Formula & Symmetry & Method & Result \\
\hline
AuIn3Sc4 & P4/mmm & BEEF-vdW & density of states within about 0.2 eV of the Fermi energy 0.986 states/eV per atom \\
AsBr2CaClPb2 & P4/mmm & HSE06 hybrid DFT & density of states within about 0.2 eV of the Fermi energy 0.056 states/eV per atom; Voigt–Reuss–Hill shear modulus 17.66 GPa; E_Hill 45.61 GPa; elastic modulus C11 82.54 GPa; elastic modulus C12 16.52 GPa; elastic modulus C13 12.30 GPa \\